According to DFT-LDA, V6SnGe (space group Pm-3) (remark: doubtful: it includes the strain energy of another functional's geometry) has a mixing enthalpy with respect to Pm-3n V3Sn and Pm-3n V3Ge of 13.93 meV per atom.